r²SCAN run on Zn2Au2LaMg (P-3m1), (10-10) surface, t_film = 15.5 Å finished: density of states N(E) averaged over approximately EF ± 0.2 eV = 0.588 states/eV per atom